Mg2HfZrN4 (P2/m), gallium substituting for magnesium (site 1 of 2), substitution level 1/8 by optB88-vdW (remark: doubtful: it includes the strain energy of another functional's geometry) => substitution energy 2.97 eV
GaAlNP (P-4m2), tin substituting for aluminum, substitution level 1/8 by r²SCAN => substitution energy 2.48 eV
In4NP2As (Pm), tin substituting for arsenic, substitution level 1/4 by GGA-PBEsol => substitution energy 1.29 eV
BaB2GeO6 (R-3), sulfur substituting for oxygen, substitution level 1/24 by r²SCAN => substitution energy 4.07 eV
Ti2Mn2IrCoGe2 (P-4m2), gold substituting for cobalt, substitution level 1/4 by GGA-PBEsol => substitution energy 2.03 eV
Na2AgP (Cmcm), Pb substituting for Na, 1 in 16 by r²SCAN => substitution energy 1.60 eV
CdIn2O4 (I41/amd), nickel substituting for cadmium, substitution level 1/4 by r²SCAN (remark: doubtful: the run may have ended in a false, metastable or unconverged electronic or spin state) => substitution energy 1.96 eV
Ni2SnSb (Pmmn), Al substituting for Sb, 1 in 8 by PET-OMat-S (machine-learned potential) => substitution energy -0.05 eV
Ti4C2GeSn (P-6m2), indium substituting for tin, substitution level 1/4 by BEEF-vdW => substitution energy 0.08 eV
Ga2Te5 (I4/m), zirconium substituting for gallium, substitution level 1/8 by PET-MAD-S 1.6 (machine-learned potential) => substitution energy -0.72 eV
TaNbGe (Pnma), silicon substituting for germanium, substitution level 1/8 by GGA-PBEsol => substitution energy -0.50 eV
Mg3Y4Ir (P4/mmm), scandium substituting for yttrium (14-fold site), substitution level 1/16 by GGA-PBEsol => substitution energy 0.13 eV
Ta2W2S7Te (P3m1), bismuth substituting for sulfur (site 5 of 7), substitution level 1/21 by LDA (remark: doubtful: it includes the strain energy of another functional's geometry) => substitution energy 2.01 eV
Al4PAsSb2 (R3m), germanium substituting for aluminum (next to 1 As and 3 P), substitution level 1/16 by r²SCAN => substitution energy 1.83 eV
Zr5Ge3 (P63/mcm), antimony substituting for germanium, substitution level 1/12 by r2SCAN+D3(BJ)-ATM+SOC (remark: doubtful: it includes the strain energy of another functional's geometry) => substitution energy 0.34 eV
Pd2Ni2GeSi (P4mm), Co substituting for Ni, 1 in 8 by MACE-MPA-0 (machine-learned potential) => substitution energy 0.30 eV
monoclinic ZnWO4, tin substituting for zinc, substitution level 1/4 by LDA (remark: doubtful: it includes the strain energy of another functional's geometry) => substitution energy 1.51 eV
monoclinic Nb6C5, sodium substituting for niobium (site 1 of 2), substitution level 1/18 by r2SCAN+SOC (remark: doubtful: it includes the strain energy of another functional's geometry) => substitution energy 3.45 eV
ScTi2Fe3 (P4/mmm), tungsten substituting for titanium, substitution level 1/8 by r²SCAN => substitution energy 0.19 eV
SrSnO3 (Imma), calcium substituting for strontium, substitution level 1/6 by r²SCAN => substitution energy 0.15 eV
CsCl-type PdIn, beryllium substituting for palladium, substitution level 1/16 by r²SCAN (remark: doubtful) => substitution energy 2.32 eV
ThIrAl (P31m), iron substituting for iridium (next to 3 Al and 6 Th), substitution level 1/9 by r2SCAN+rVV10 => substitution energy 2.74 eV
CsCl-type RuSi, copper substituting for silicon, substitution level 1/16 by r²SCAN (remark: doubtful) => substitution energy 0.83 eV
tetragonal Ba2YTaO6, hafnium substituting for yttrium, substitution level 1/4 by MACE-MPA-0 (machine-learned potential) => substitution energy -0.26 eV